amorphous HfO2 with 6.7 OH per nm², surface O atom (bonded to H and Hf, and to Hf of the adsorbate; level with the adsorbate-free surface's top heavy atom; one of 2 alike) beside reacted Hf(NMe2)4 (turned into C8H25HfN4 (with H from the slab, on Hf and O)), coverage 0.84 per nm² by r2SCAN on r2SCAN+rVV10 geometries (remark: one small patch, and a learned potential made the glass; other products may be lower) → ground-state Bader charge of O -1.32 e, O Bader charge (core-hole state, incl. hole charge) -0.82 e, range of initial-state O 1s core-level shifts among like atoms (max − min) 0.16 eV
pristine m-ZrO2(-111), ordered monolayer of the phosphonic acid C12H27O3P (R-PO(OH)2 → RPO3H* + H*, R = dodecyl, H* on a surface anion) by rev-vdW-DF2 (remark: this kind of calculation missed its lab check; at one density or more, a proton has passed between the heads, so the equation gives their average form; at one density or more, protons moved, so the layer isn't quite the equation's product) → energetically most favourable coverage on a per-molecule basis, of 2.25 and 4.51 2.25 molecules/nm²
HCN adsorbed on the Rh(111) surface by detailed balance with unit sticking on optB88-vdW//rev-vdW-DF2 (remark: the same calculation in rev-vdW-DF2 missed its lab check on binding energies) → log10(k_des/s⁻¹) at 200 °C 2.1, log10(k_des/s⁻¹) at 300 °C 4.7, log10(k_des/s⁻¹) at 400 °C 6.4
Ti(N(CH3)2)2(CH3)Cl adsorbed on Al-terminated Al3Ti(110) by rev-vdW-DF2 (remark: this method missed its lab check) → formation energy with Ti(s), CH4(g), NH3(g), HCl(g) and H2(g) as reference species 0.04 eV